First-principles data

LDA (VWN) predicts that rutile WO2 in P42/mnm has a density of states within about 0.2 eV of the Fermi level of 0.266 states/eV per atom.

r²SCAN predicts that NiPtCo2Si4 in Pm, #6 (under biaxial strain of -1.5% in the (001) plane) has a density of states within about 0.2 eV of the Fermi level of 0.227 states/eV per atom.

LDA gives TiAs in P63/mmc (+2% biaxial strain in the (0001) plane) a density of states within about 0.2 eV of the Fermi level of 0.510 states/eV per atom.

PBEsol gives double perovskite OsLiBa2O6 (under biaxial strain of +1.5% in the (111) plane) a density of states within about 0.2 eV of the Fermi level of 0.514 states/eV per atom.

AM05 predicts that NiAl3 (nickel trialuminide) in R-3m, #166 has a density of states within about 0.2 eV of the Fermi level of 0.287 states/eV per atom and a mean Fermi velocity of 7.207 10⁵ m/s.

PBEsol gives a sheet of NdLaI4 a density of states within about 0.2 eV of the Fermi level of 1.073 states/eV per atom, a spin polarisation near the Fermi level of 68.07 % and a largest spin moment on one atom of 3.416 μB.

PBEsol gives TaTiC2 in R-3m, #166 a density of states within about 0.2 eV of the Fermi level of 0.297 states/eV per atom and a mean Fermi velocity of 6.729 10⁵ m/s.

r²SCAN predicts that Co2RhNb in P4/mmm, #123 has a density of states within about 0.2 eV of the Fermi level of 0.693 states/eV per atom and a mean Fermi velocity of 3.533 10⁵ m/s.

PBE predicts that GaIn2YN4 in I4/mmm, #139 (remark: doubtful) has a density of states within about 0.2 eV of the Fermi level of 0.007 states/eV per atom.

r²SCAN gives Pd2NdSi2 in I4/mmm, #139 (under biaxial strain of +0.8% in the (001) plane) a density of states within about 0.2 eV of the Fermi level of 0.624 states/eV per atom, a spin polarisation near the Fermi level of 10.23 % and a largest spin moment on one atom of 2.790 μB.

r2SCAN+D3(BJ) predicts that CaCu5-type Cu5Sr (under biaxial strain of +4.5% in the (0001) plane) has a density of states within about 0.2 eV of the Fermi level of 0.401 states/eV per atom.

LDA gives SbS in P6_3/mmc, #194 a density of states within about 0.2 eV of the Fermi level of 0.416 states/eV per atom and a mean Fermi velocity of 9.247 10⁵ m/s.

PBE predicts that Y2NbTe2S in P-3m1 has a density of states within about 0.2 eV of the Fermi level of 0.766 states/eV per atom.

PBEsol gives Tl4AsF in R-3m, #166 (+2% axial strain in the [11-20] direction) (remark: doubtful) a density of states within about 0.2 eV of the Fermi level of 0.373 states/eV per atom.

RPBE predicts that MoAsI in P-6m2, #187 has a density of states within about 0.2 eV of the Fermi level of 0.956 states/eV per atom.

LDA predicts that B20 NiSi in P213 (+2% biaxial strain in the (001) plane) has a density of states within about 0.2 eV of the Fermi level of 0.305 states/eV per atom, an energy relative to the unstrained cell of 3.727 meV/atom and a mean in-plane stress, positive in tension of 2.589 GPa.